Simulation summary

## Ni2AuSn (P4/mmm), In substituting for Sn, 1 in 8
SevenNet-l3i5 (machine-learned potential) results
ΔE_sub: -0.08 eV